First-principles data

A neutral K vacancy in K2TeI4 [I4/mmm] (28-atom cell, from the pure elements) was studied in DFT (PBEsol), where its defect formation enthalpy ΔH_f equals 3.21 eV. Within HSE06 hybrid DFT, a neutral Br vacancy defect (site 1 of 4) in PBr5 [Pbcm] (48-atom supercell) is found to have a calculated widest band gap in the vicinity of the Fermi level of 1.729 eV, a calculated energy gap between occupied and unoccupied states of 0.957 eV, a total magnetization of the cell of 1 μ_B and a highest spin moment of any atom of 0.217 μ_B. WV2SiGe5 [P1] was studied in DFT (PBEsol), where its calculated bandgap equals 0.00 eV. Within r2SCAN meta-GGA, Ba4LaRu3O12 [C2/m] is found to have a DOS near E_F (about ±0.4 eV) of 0.315 states/eV per atom, a spin polarization near E_F of -31.27 % and a highest spin moment of any atom of 1.401 μ_B. Within PET-OMat-S (machine-learned potential), a neutral In vacancy (site 2 of 5) in In8N3As5 [Pmm2] (32-atom cell, from the pure elements) is found to have a defect formation enthalpy ΔH_f of 3.24 eV. Within r2SCAN meta-GGA, a neutral Cu-on-Te antisite (next to 3 Cu and 1 W) in Cu6NbWTe8 [P-4m2] (32-atom cell, from the pure elements) is found to have a defect formation enthalpy ΔH_f of 2.78 eV. Within r²SCAN+D3(BJ), a Lu atom occupying a Ca lattice site (site 2 of 2) in two-layer pseudowollastonite (CaSiO3) (1/6 substitution) is found to have an energy of substitution of 2.07 eV. Sn4AuIr [P4/mmm] was studied in DFT (PBEsol), where its ΔH_f equals -0.23 eV per atom.